β-Ga2O3 (space group C2/m), Be on Ga's site next to In on Ga's site, charge 0, spin 1/2, on the Ga site with 4 O at a mean 1.84 Å and the Ga site with 6 O at a mean 2.00 Å, about C1 symmetry, nucleus: O with 3 Ga at 1.83 to 1.95 Å, 2.96 Å from the atom with the most spin by HSE06 -> ¹⁷O principal hyperfine coupling constant (smallest in magnitude) -0.06 MHz, oxygen-17 hyperfine interaction tensor eigenvalue with the middle absolute value -0.19 MHz, largest-magnitude principal value of the ¹⁷O hyperfine tensor -9.79 MHz, core contribution to the ¹⁷O Fermi contact term 2.43 MHz
Si(001)-2×1 with all other surface sites capped by H, band of the antisymmetric C-H stretch of CH3 bonded to Si (2 modes per cell) at the reacting site after the step SiH3CH3(g) → SiH3* + CH3* (at the two atoms of one dimer (bare Si and bare Ge)), 2.4 nm² cell by PBEsol (remark: not checked against measurements; the product may have lower forms; rough, from few k-points) -> in-plane IR intensity per cell (x + y) 0.9 km/mol
the reaction cyclo[CCCH2CHCHCHCHCH]* → cyclo[CCCH2CCHCHCHCH]* + H* on Al/Cu-terminated θ-CuAl2(101) by harmonic transition-state theory on RPBE//rev-vdW-DF2 -> log10 of the forward rate constant in s⁻¹ at 200 °C -3.2, log10 of the forward rate constant in s⁻¹ at 300 °C -0.3, log10 of the forward rate constant in s⁻¹ at 400 °C 1.8, log10 k_b (s⁻¹ per site, unit coverages) at 300 °C 5.9
trigonal Te (space group P3_121, trigonal), Pt_i defect, with the pure elements as reservoirs by r²SCAN+rVV10 with HSE06 band edges (remark: an unsure finite-size correction; a lower state may be missing; not checked against measurements) -> formation energy for E_F in the middle of the band gap 0.57 eV, stable charge state q at midgap E_F 0.00 e
amorphous In-Zn oxide (In:Zn = 1:1), O atom (bonded to 2 In and 2 Zn; 3.37 Å from the defect) at an O vacancy (charge +2; the missing O was bonded to 1 In and 2 Zn; nearest metals Zn at 2.0 Å, In at 2.1 Å, Zn at 2.4 Å, Zn at 3.4 Å and Zn at 3.4 Å) by r²SCAN (remark: such values missed their lab check; a learned potential made the glass; includes a lasting rearrangement of the glass) -> nuclear quadrupole coupling constant C_Q of ¹⁷O -2.27 MHz, EFG asymmetry parameter η 0.49
the reaction MoF6* + Al* → MoF5* + AlF* on Mo(110) precovered with 14.3 Al per nm², 1.12 nm² cell by harmonic transition-state theory on optB88-vdW//rev-vdW-DF2 (remark: the same calculation in rev-vdW-DF2 missed its lab check on clean surfaces' barriers; an adsorbed state may be short-lived; the path may rise further; only an estimate, as no saddle converged; may be too fast, as any rise to the separated fragments isn't counted) -> log10 of the forward rate coefficient in s⁻¹ per surface site at 200 °C, for unit coverages of the reactants 8.0, log10 of the forward rate coefficient in s⁻¹ per surface site at 300 °C, for unit coverages of the reactants 8.6, log10 of the forward rate coefficient in s⁻¹ per surface site at 400 °C, for unit coverages of the reactants 9.1
Ru(CO)4 on Ru/Si-terminated CsCl-type RuSi(110) precovered with 4.1 I atoms per square nanometre, 0.97 nm² cell by rev-vdW-DF2 -> q_Bader(ads) -0.47 e, change in work function due to adsorption 0.73 eV, harmonic ν_max of the adsorbate 2015 cm^-1
freestanding nanosheet of polar Pmn2_1-phase HfO2 with (011) faces and 5 cation layers, indexed on a 3.4 × 5.1 × 3.8 Å cell, with 2 × (O replaced by NH) on each face per 43 Å² cell by r²SCAN+rVV10 (remark: the same calculation in HSE06 missed its lab check; it may have no barrier to the lower form; sensitive to the arrangement of H; only metastable; the k-mesh can miss a band edge) -> ionization energy from the bulk VBM at the positive polar surface 5.69 eV, ionization energy (IE) from the bulk VBM at the face with negative polarization charge 7.86 eV
non-crystalline In–Ga–Zn oxide with [In]:[Ga]:[Zn] = 3:1:1, Zn atom (bonded to 5 O; to 4 O without the defect; 3.97 Å from the defect) at interstitial H (charge -1; as H on metal; nearest metals Zn at 1.6 Å, Ga at 1.8 Å, In at 3.1 Å, In at 3.3 Å and In at 3.3 Å) by r²SCAN (remark: such values missed their lab check; a learned potential made the glass; usually not the lowest form at this charge) -> ⁶⁷Zn quadrupolar coupling constant C_Q 18.0 MHz, EFG asymmetry parameter η 0.19
aqueous-phase hydrolysis of the Si-O linkage by H3O⁺ in the Si(CH3)(OH)2-OSiH3 cluster representing a low-κ organosilicate dielectric, 1 further explicit water, etchant at 1 mol/L, associative path by LC-ωPBE-D3(BJ)/SMD//B3LYP-D4 (remark: this method missed its lab check; the change with temperature is unreliable; with so few waters the barrier may be far off) -> log10 of the pseudo-first-order Eyring rate constant per bond in s⁻¹ at 80 °C and 1 mol/L etchant -0.3, log10 of the pseudo-first-order Eyring rate constant per bond in s⁻¹ at 160 °C and 1 mol/L etchant 0.7
AlN, Sb_N defect, charge -1, spin 1/2, about Cs symmetry, nucleus: N with 4 Al at 1.86 to 1.92 Å, 1.92 Å from the atom with the most spin, mean of 2 alike by PBEsol on HSE06 geometries -> ¹⁴N isotropic hyperfine coupling constant 34.9 MHz, axial part b of the ¹⁴N hyperfine interaction (A∥ = a_iso + 2b) 1.73 MHz, e²Qq/h (¹⁴N) -1.09 MHz, N↑ − N↓ in the atom's Voronoi cell 0.049 electrons
β-ZrF4(100) slab with one ZrF4 unit added, reaction Zr* + 4 F* + 2 Htfac(g) → ZrF2(tfac)2(g) + 2 HF(g) (tfac = trifluoroacetylacetonate) at the added Zr atom (originally bonded to 6 F), 1.54 nm² cell by rev-vdW-DF2//r²SCAN+rVV10 (remark: r2SCAN+rVV10 missed its lab check on which materials etch) -> overall ΔE per removed atom 1.13 eV
gaseous WCl5(SMe2), name: pentachloro(dimethyl sulfide)tungsten by binary-encounter-Bethe (BEB) theory on G0W0 levels//ωB97X-D3(BJ) (remark: not checked against measurements) -> total electron impact ionisation cross-section at 70 eV 33.0 Å², total electron impact ionisation cross-section at 100 eV 31.5 Å², total electron impact ionisation cross-section at 200 eV 24.2 Å², total electron impact ionisation cross-section at 500 eV 13.8 Å², total electron impact ionisation cross-section at 1000 eV 8.28 Å²
cassiterite (SnO2), Sc_Sn defect, charge 0, spin 1/2, about Cs symmetry, nucleus: Sn with 6 O at 2.06 to 2.08 Å, 4.8 Å from the atom with the most spin, mean of 2 alike by HSE06 (remark: the isotropic part lacks core polarization) -> tin-119 hyperfine tensor eigenvalue with the smallest absolute value 14.3 MHz, intermediate-magnitude principal value of the ¹¹⁹Sn hyperfine tensor 16.5 MHz, principal ¹¹⁹Sn hyperfine coupling constant of largest magnitude 16.6 MHz
amorphous Si2N2O with 1.7 NH2, 3.4 OH and 3.4 NH per nm², etch step (*N)(*O)2Si(NH2) + HF(g) → (*N)(*O)2SiF + NH3(g) (HF replacing NH2, with a neighbouring group of the surface as the proton's relay), at the Si that starts bonded to O at 1.63, O at 1.64, N at 1.71 and N at 1.72 Å, whose 1.71 Å bond breaks, 1.18 nm² cell by HSE06-D3(BJ)//r²SCAN+rVV10 (remark: r2SCAN+rVV10 missed its lab check on barriers; its edge-sharing tetrahedra may be unusually reactive; one patch of a glass that a learned potential made; one site of one small amorphous model; the surface is metastable, as it has a lower form) -> activation energy from the adsorbed state 0.80 eV, transition-state energy relative to the separated reactants -0.12 eV, energy barrier for the back reaction from the adsorbed product complex 1.08 eV
SiO2(101) (α-cristobalite, 4.9 single silanols/nm²), band of the Si-O stretch of OH bonded to Si (mixed with the motion of the slab's own bonds; 4 modes per cell) at the reacting site after the step In-O-H* + HfCl4 → In-O-HfCl3* + HCl (earlier: InMe3 binds at O-H and loses Me as CH4, then H2O replaces the grafted group's Me with OH, releasing CH4 (twice)), 1.6 nm² cell by r²SCAN+rVV10 (remark: not checked against measurements; the product may have lower forms) -> IR band intensity per simulation cell (electric field along the surface normal) 170 km/mol
rhombohedral perovskite AlLaO3, N_O–V_Al pair, charge +2, C1 symmetry, local vibrational mode: the 3rd highest of 3 found about its light atoms by PBEsol at r²SCAN's lattice (remark: its lab check passed, but had no case like this) -> harmonic frequency ω 797 cm^-1
the gas-phase dissociative ionization e⁻ + Co(CO)2(NO)(py) → Co(CO)2(NO) + pyridine⁺ + 2 e⁻, py: pyridine by B2GP-PLYP-D3(BJ)//ωB97X-D3(BJ) (remark: not checked against measurements) -> thermodynamic threshold (T = 0 K) 10.35 eV
OH-terminated 4H-SiC(0001), one OH per outermost Si atom, ordered monolayer of the silanetriol C6H8O3Si (O-H* + R-Si(OH)3 → O-Si(OH)2R* + H2O, R = phenyl), 4.88 molecules per nm², 2 per cell by rev-vdW-DF2 (remark: this kind of calculation missed its lab check; on the hexagonally stacked one of this polytype's two terraces; such tilts were far too large; the silanes aren't cross-linked) -> tail tilt ⟨θ⟩ from the surface normal 17 degrees
the aqueous cleavage of the Si-N bond of SiF3-N(SiH3)2 (a cluster model of silicon nitride) by HF2⁻, 2 further explicit waters, etchant at 1 mol/L, an alternative to the lowest path found, associative path by r²SCAN-D4/SMD//B3LYP-D4 (remark: this method missed its lab check; ωB97M-V's Si-N barriers are far below those from measured etch rates) -> effective activation Gibbs energy at 25 °C (maximum rise above the lowest preceding minimum, reactants included) 25.1 kJ mol⁻¹
Si(001) with an overlayer of HfO2, Hf atom (bonded to 5 O at 1.96 to 2.15 Å; 3.7 Å from the defect's centre; 2.3 Å into the amorphous HfO2 from the interface) at a Si vacancy (charge 0; 0.4 Å into the Si from the interface) in a stack by HSE06 ΔSCF (remark: atoms' shifts narrowly missed their lab check; one small model of the interface; the frozen core made Hf's shifts 21% too large in test molecules) -> Hf 4f BE shift vs. the same atom without the defect 0.40 eV
C (space group Fd-3m, cubic), Zr_C defect, net spin 0 μB at charge 0 and 1 μB at charge -1 by HISS + one-dimensional multiphonon theory with HSE06 coupling (remark: such values missed their lab check badly, and real capture can be far faster) -> direct non-radiative multiphonon capture cross-section for electrons at 300 K, defect initially in charge state 0 5.9e-15 cm²
the reaction CH3CH2I* → CH3CHI* + H* on Ir(111) precovered with 1.9 (MeCp) per nm², 1.61 nm² cell by rev-vdW-DF2 (remark: not checked against measurements) -> energy change of the surface reaction, each species adsorbed on its own -0.16 eV
clean Ta(110), Cl atom (bonded to 3 Ta of the surface) of reacted TaCl5 (split into Cl3Ta (on Ta) and 2 × Cl (on Ta)), coverage 0.81 per nm² by PBEsol ΔSCF on r²SCAN+rVV10 geometries (remark: its lab check passed, but had no case like this; other products may be lower) -> Cl 2p3/2 BE (vs. E_F, one-point calibration to experiment) 199.73 eV